{"compound": "InGaSe2", "space_group": "R3m", "method": "HSE06+D3(BJ)", "remark": "without LO-TO splitting", "highest-frequency Γ mode without LO–TO splitting [1/cm]": 306}
{"compound": "Sb2O2Se", "space_group": "I4/mmm", "method": "DFT-LDA", "remark": "without LO-TO splitting", "highest-frequency Γ mode without LO–TO splitting [1/cm]": 429}
{"compound": "AuInTe4", "space_group": "C2/m", "system": "+3% biaxial strain in the (001) plane", "method": "DFT (PBEsol)", "remark": "without LO-TO splitting", "highest-frequency Γ mode without LO–TO splitting [1/cm]": 148}
{"compound": "ScLiS2", "space_group": "R-3m", "method": "r2SCAN meta-GGA", "remark": "without LO-TO splitting", "highest-frequency Γ mode without LO–TO splitting [1/cm]": 598}
{"compound": "MgGeN2", "space_group": "R3m", "system": "+1% uniaxial strain along [0001]", "method": "PET-MAD-S 1.6 (machine-learned potential)", "remark": "without LO-TO splitting", "highest-frequency Γ mode without LO–TO splitting [1/cm]": 843}
{"compound": "stannite Ag2CdSnS4", "method": "r2SCAN meta-GGA", "remark": "without LO-TO splitting", "highest-frequency Γ mode without LO–TO splitting [1/cm]": 336}
{"compound": "SrCaSb", "space_group": "I4/mmm", "system": "at 8 GPa", "method": "DFT (PBEsol)", "remark": "without LO-TO splitting", "highest-frequency Γ mode without LO–TO splitting [1/cm]": 245}
{"compound": "ordered Si0.5Ge0.5O2", "space_group": "I41/a", "method": "HSE06+D3(BJ)", "remark": "without LO-TO splitting", "highest-frequency Γ mode without LO–TO splitting [1/cm]": 916}